HSE predicts that Ta on Zr's site next to Y on Zr's site in monoclinic ZrO2 in P21/c (charge -1, spin 1/2, about C1 symmetry, nucleus: Zr with 7 O at 2.07 to 2.26 Å, 3.46 Å from the atom with the most spin) (remark: hardly checked against measurements for such a metal; the isotropic part is numerically unsure by about 3 MHz; the isotropic part lacks core polarization) has an isotropic ⁹¹Zr hyperfine coupling a of -5.46 MHz.
r2SCAN on HSE06 geometries predicts that Al on Si's site next to a vacancy of O in ZrSiO4 in I41/amd (charge 0, spin 1/2, about Cs symmetry, nucleus: Zr with 7 O at 2.09 to 2.23 Å, 3.07 Å from the atom with the most spin) (remark: the isotropic part is numerically unsure by about 3 MHz; the isotropic part lacks core polarization; in a test radical the isotropic part was over 25% off the all-electron value) has an isotropic ⁹¹Zr hyperfine coupling a of -2.04 MHz.